Computed values

MnBi2S2Te2 (R3m), sheet, 2 layers; rev-vdW-DF2; mean NN distance 2.817 Å; thickness d from the bottommost to the topmost atom 23.29 Å; average layer-to-layer distance 13.06 Å
orthorhombic Ni3Sn2, (100)-oriented surface, 7.1 Å film; DFT (PBEsol); mean NN distance 2.502 Å; film thickness (nucleus to nucleus) 6.141 Å; smallest interatomic separation 2.398 Å
fcc copper, (111)-oriented surface, 12.4 Å film; DFT (PBEsol); mean NN distance 2.512 Å; film thickness (nucleus to nucleus) 10.25 Å; smallest interatomic separation 2.510 Å
BiSb3Te6 (Cm), sheet, 2 layers; PBE+D3(BJ); mean NN distance 2.901 Å; thickness d from the bottommost to the topmost atom 9.771 Å; average layer-to-layer distance 6.132 Å
LiFeO2 (I41/amd), (001) surface, 6.1 Å film; DFT (PBEsol); mean NN distance 1.994 Å; film thickness (nucleus to nucleus) 4.368 Å; smallest interatomic separation 1.993 Å
GaAlN2 (P3m1), (11-20)-oriented surface, 6.3 Å film; DFT (PBEsol); mean NN distance 1.846 Å; film thickness (nucleus to nucleus) 4.841 Å; smallest interatomic separation 1.781 Å
NaMnF4 (P21/c), (001)-oriented surface, 11.2 Å film; DFT (PBE); mean NN distance 1.931 Å; film thickness (nucleus to nucleus) 10.05 Å; smallest interatomic separation 1.823 Å
3R-molybdenum ditelluride, isolated sheet, 1 layer; rVV10; mean NN distance 2.763 Å; thickness d from the bottommost to the topmost atom 3.652 Å; lattice parameter a 3.591 Å
zinc tin antimonide, slab model of the (110) surface, about 9 Å thick, with As for the outermost Sb; DFT (PBEsol); mean NN distance 2.562 Å; thickness d from the bottommost to the topmost atom 6.738 Å; nearest-neighbor distance between a substituted site and the rest of the film 2.455 Å
tetragonal molybdenum disilicide, (110)-oriented surface, 9.0 Å film; DFT (PBEsol); mean NN distance 2.536 Å; film thickness (nucleus to nucleus) 6.754 Å; smallest interatomic separation 2.506 Å
FeTi2S4 (C2/m), (001)-oriented surface, 5.0 Å film; DFT-LDA (remark: doubtful); mean NN distance 2.227 Å; film thickness (nucleus to nucleus) 4.402 Å; smallest interatomic separation 2.195 Å
FeSi-type ruthenium monosilicide, (001)-oriented surface, 21.3 Å film; DFT (PBE); mean NN distance 2.397 Å; film thickness (nucleus to nucleus) 19.63 Å; smallest interatomic separation 2.382 Å
ZrTiN2 (R-3m), (11-20)-oriented surface, 4.7 Å film; DFT (PBE); mean NN distance 2.121 Å; film thickness (nucleus to nucleus) 3.046 Å; smallest interatomic separation 2.039 Å
t-zirconium dioxide, (100)-oriented surface, 5.4 Å film; DFT (PBEsol); mean NN distance 2.056 Å; film thickness (nucleus to nucleus) 3.810 Å; smallest interatomic separation 2.031 Å
GeSiO4 (P21), (001)-oriented surface, 14.3 Å film; DFT (PBE); mean NN distance 1.667 Å; film thickness (nucleus to nucleus) 13.95 Å; smallest interatomic separation 1.634 Å
gamma-titanium aluminide (P4/mmm), (110)-oriented surface, 10.0 Å film; DFT (PBE); mean NN distance 2.790 Å; film thickness (nucleus to nucleus) 7.918 Å; smallest interatomic separation 2.776 Å